Calculated properties

## NaLa5H5S4(0001) slab (R3m), differently terminated
r²SCAN results
surface energy σ: 0.83 J/m^2

## intermetallic BaZn(110) slab (Pm-3m)
GGA-PBE results
surface energy σ: 0.42 J/m^2

## Ti2HgN (titanium mercury nitride) (P63/mmc), (0001)-oriented surface, differently terminated
r²SCAN results
surface energy σ: 1.86 J/m^2

## Ba3PN(10-1) slab (P21/c)
r2SCAN+rVV10 results
surface energy σ: 0.58 J/m^2

## ScB6S4 (R-3), (11-20) surface
r²SCAN results
surface energy σ: 0.70 J/m^2

## intermetallic HfTa(001) slab (Cmme)
r2SCAN+rVV10 results
surface energy σ: 2.00 J/m^2

## Th2CoSi3 (thorium cobalt silicide) (Imm2), (112)-oriented surface, nonmagnetic calculation
r2SCAN+rVV10 results
surface energy σ: 1.55 J/m^2

## zinc-blende BeS(110) slab
r²SCAN results
surface energy σ: 0.71 J/m^2